Li2GeBr4 [I4/mmm] | BEEF-vdW | volume: 31 Å³ per atom
TaCu2 [Immm] | HSE06 | volume: 14 Å³ per atom
WMo2NbO8 [P2/m] | PBEsol | volume: 11 Å³ per atom
Zr2IrPt3Si4 [P-4m2] | r²SCAN | volume: 16 Å³ per atom